{"compound": "LiF", "space_group": "P42/mnm, No. 136", "system": "compare: structure", "method": "PBEsol against the same structure", "ΔE (PBEsol) with respect to the trial's reported lower-lying structure [meV per atom]": 30}
{"compound": "anti-CdI2-type Ti2O", "system": "compare: structure", "method": "PBEsol against the same structure", "ΔE (PBEsol) with respect to the trial's reported lower-lying structure [meV per atom]": 28}